Computed values

- Cd2Nb2O7 (Fd-3m): DFT-r2SCAN E_f -2.4 eV atom⁻¹
- ZrPd2P2 (I4/mmm): DFT-r2SCAN E_f -0.7 eV atom⁻¹
- Mg16TiAl12 (I-43m): DFT-r2SCAN E_f 0.0 eV atom⁻¹
- Sc2Ni2Ge3 (Cmcm): DFT-r2SCAN E_f -0.7 eV atom⁻¹